According to LDA, alpha-Ga2O3 in R-3c has a lowest ω_opt(Γ) (< 0 if imaginary) of 159.6 1/cm.

At the EAM (force field) level, hcp Pt in P63/mmc shows a lowest ω_opt(Γ) (< 0 if imaginary) of 63.60 1/cm.

According to PBEsol, Cd2 Mg1 S4 Zn1 in Pm, #6 ((001) plane strained biaxially by -1.2%) has a lowest ω_opt(Γ) (< 0 if imaginary) of 38.99 1/cm, a mean electronic dielectric constant ε∞ of 5.567 and a directionally averaged long-wavelength refractive index of 2.359.

At the MACE-MPA-0 (machine-learned potential) level, Fe1 La2 O6 Ti1 in P4/mmm, #123 shows a lowest ω_opt(Γ) (< 0 if imaginary) of -100.9 1/cm.

According to r²SCAN, CuAu-ordered In0.5Ga0.5Sb (+3.6% [100]/[001] shear strain) has a lowest ω_opt(Γ) (< 0 if imaginary) of 47.40 1/cm.

According to GFN1-xTB (tight binding), a freestanding sheet of Mo1 S1 Se1 (under an in-plane biaxial strain of +0.5%) has a lowest ω_opt(Γ) (< 0 if imaginary) of 173.7 1/cm.

At the PBEsol level, ordered Zn0.5Mg0.5 in P4/mmm, #123 shows a lowest ω_opt(Γ) (< 0 if imaginary) of 211.0 1/cm.

At the PET-MAD-S 1.6 (machine-learned potential) level, GaAl2N3 in I-4m2 shows a lowest ω_opt(Γ) (< 0 if imaginary) of 220.3 1/cm.

At the PBEsol level, Al2 In1 in I4/mmm, #139 (at p = 4 GPa) shows a lowest ω_opt(Γ) (< 0 if imaginary) of 62.88 1/cm.

According to PBEsol, HfO2 in Pca21 (+2.4% uniaxial strain along [100]) has a lowest ω_opt(Γ) (< 0 if imaginary) of 118.0 1/cm.

According to PBEsol+D3, Cd1 Li2 S4 Sn1 in I-42m, #121 has a lowest ω_opt(Γ) (< 0 if imaginary) of 69.23 1/cm.

At the PBE level, Al1 As6 Ga5 in R3, #146 shows a lowest ω_opt(Γ) (< 0 if imaginary) of 57.80 1/cm.

According to PET-MAD-S 1.6+D3(BJ) (machine-learned potential), Hf2ZrTiO8 in C222 has a lowest ω_opt(Γ) (< 0 if imaginary) of 88.64 1/cm.

At the PBEsol level, ordered AlP0.75As0.25 in Amm2, #38 shows a lowest ω_opt(Γ) (< 0 if imaginary) of 81.45 1/cm, a mean electronic dielectric constant ε∞ of 8.585 and a directionally averaged long-wavelength refractive index of 2.930.

According to PBE+D3(BJ), 1T-tin(IV) selenide in P-3m1, #164 (uniaxially strained by -2.25% along [1-100], zero transverse strain) has a lowest ω_opt(Γ) (< 0 if imaginary) of 123.9 1/cm.

According to PBE, wurtzite zinc telluride in P63mc, #186 ((0001) plane strained biaxially by +1.6%) has a lowest ω_opt(Γ) (< 0 if imaginary) of 36.92 1/cm.

At the PBEsol level, lanthanum lutetium oxide in P3m1, #156 ((0001) plane strained biaxially by +1.6%) shows a lowest ω_opt(Γ) (< 0 if imaginary) of 99.21 1/cm.

According to Tersoff (force field), 4H-germanium ((10-10) plane strained biaxially by +0.75%) has a lowest ω_opt(Γ) (< 0 if imaginary) of 75.17 1/cm.

According to SevenNet-l3i5 (machine-learned potential), C1 N1 Ti2 in R-3m, #166 (same cell size and shape as Zr2CN) has a lowest ω_opt(Γ) (< 0 if imaginary) of -77.19 1/cm.

At the r²SCAN level, K3Sb in P63/mmc (at 4.5 GPa) shows a lowest ω_opt(Γ) (< 0 if imaginary) of -27.81 1/cm.

At the Stillinger-Weber (force field) level, Cd1 Hg1 Te5 Zn3 in Cm, #8 shows a lowest ω_opt(Γ) (< 0 if imaginary) of 39.19 1/cm.

According to PBEsol, a freestanding sheet of B1 N1 O2 (uniaxial strain εyy = -0.5%, y in-plane and ⊥ shortest lattice vector) has a lowest ω_opt(Γ) (< 0 if imaginary) of 209.3 1/cm.

At the PET-MAD-S 1.6+D3(BJ) (machine-learned potential) level, tetradymite-type Sb2SeTe2 shows a lowest ω_opt(Γ) (< 0 if imaginary) of 43.81 1/cm.

At the revPBE level, As2 Be2 Mg1 in P-3m1, #164 shows a lowest ω_opt(Γ) (< 0 if imaginary) of 93.36 1/cm.